compound & space group & system & functional & remark & result \\
\hline
CdZnC4N4S4 & I-4 & neutral C vacancy, 28-atom cell & HSE06@PBE & doubtful & theoretical widest gap near the Fermi level 2.186 eV \\
ZrSnS$_{2}$Se$_{2}$ & P3m1 & point defect Se$_{\mathrm{S}}^{0}$ (next to 3 Zr), 24-atom supercell, elemental reference states & PET-OMat-S+D3(BJ) (machine-learned potential) & - & defect formation energy 0.48 eV \\
Co3NiSi8 & Cmmm & neutral Si vacancy (next to 2 Co and 2 Ni), 24-atom cell, from the pure elements & SevenNet-l3i5 (machine-learned potential) & - & defect formation energy 1.59 eV \\
Nb$_{2}$CAs MAX phase & - & point defect V$_{\mathrm{C}}^{0}$, 32-atom supercell, elemental reference states & AM05 & doubtful: it includes the strain energy of another functional's geometry & defect formation energy 1.86 eV \\
Y$_{3}$In$_{2}$N$_{5}$ & Immm & - & DFT-LDA & doubtful: it includes the strain energy of another functional's geometry & energy of formation -1.26 eV per atom \\
ordered W$_{0.5}$Mo$_{0.5}$SSe & P3m1 & point defect Cl$_{\mathrm{S}}$ (next to 3 Mo), biaxial ε$_{∥}$ = -1.5% on (0001), doping level 1/8 & PBE+D3(BJ) & doubtful & net spin moment of the cell 0.103 μB; largest spin moment on one atom 0.023 μB \\
CuGaW$_{2}$O$_{8}$ & P2 & point defect Cu$_{\mathrm{W}}^{0}$ (6-fold site), 24-atom supercell, elemental reference states & r2SCAN meta-GGA & doubtful: it includes the strain energy of another functional's geometry & defect formation energy 7.54 eV \\
Zr$_{3}$Se$_{2}$S$_{4}$ & - & ultrathin sheet & HSE06@PBE & - & ionization potential 6.67 eV \\
Mg$_{2}$SnZnO$_{4}$ (110) & I4mm & thickness t = 10.9 Å & SevenNet-l3i5 (machine-learned potential) & - & surface energy -0.02 J/m² \\
PdSi & Pmmn & (001) surface, 10.0 Å film & DFT (PBEsol) & doubtful & work function 4.11 eV \\
ordered PbS$_{0.5}$Se$_{0.5}$ (110) & P4/mmm & thickness t = 12.0 Å & DFT-LDA & doubtful: it includes the strain energy of another functional's geometry & surface energy 0.29 J/m² \\
Ge$_{2}$ScGaTe$_{5}$ & P3m1 & - & r2SCAN meta-GGA & doubtful: it includes the strain energy of another functional's geometry & energy of formation -0.43 eV per atom \\